Calculated properties

r2SCAN+rVV10 predicts that Bi incorporated on the Te sublattice (BiTe) in ordered Mg0.75Cd0.25Te in P-43m, no. 215 (ordered phase of the alloy) has a shortest Bi–Te bond length, q = +3 of 3.03 Å, a displacement of Bi from the lattice site in charge state +3 of 1.51 Å, a shortest Bi–Mg bond length, q = +2 of 2.95 Å and a displacement of Bi from the lattice site in charge state +2 of 0.99 Å.